Computed values

α-quartz SiO2, gallium-boron pair (Ga_{Si}–B_{Si}), charge -1, spin 1/2, about C1 symmetry, nucleus: O with 1 B at 1.44 Å and 1 Si at 1.60 Å, 2.31 Å from the atom with the most spin by HSE06 -> p-orbital spin population in the atom's PAW sphere 0.057 electrons
baddeleyite-type HfO2, oxygen-oxygen pair (O_{i}–O_{i}), charge -1, spin 1/2, about C1 symmetry, nucleus: O with 3 Hf at 2.04 to 2.11 Å, 2.52 Å from the atom with the most spin by HSE06 (remark: this charge is never the stable one) -> p-orbital spin population in the atom's PAW sphere 0.024 electrons